Crystal	Symmetry	Theory	Remark	Energy of formation [eV per atom]
NiPtGeSi	Pmn21, no. 31	DFT-PBEsol	-	-0.54
stannite Cu2HgSnSe4	I-42m	MACE-MPA-0 (machine-learned potential)	-	-0.29
Li3Ag2Cl4Br	R3m, no. 160	MACE-MPA-0 (machine-learned potential)	-	-1.35
BaCaSn2O6	P4/mmm	DFT-PBE	-	-2.12
VRbCsO3	Cmce, no. 64	PBE+U	-	-2.21
MgPbSe2	P3m1, no. 156	rSCAN	doubtful: it includes the strain energy of another functional's geometry	-0.92
GeSb2S4	R3m, no. 160	PET-OMat-S (machine-learned potential)	doubtful: it includes the strain energy of another functional's geometry	-0.19
ordered Ga0.75Al0.25P0.25As0.75	Pm, no. 6	SevenNet-0 (machine-learned potential)	-	-0.41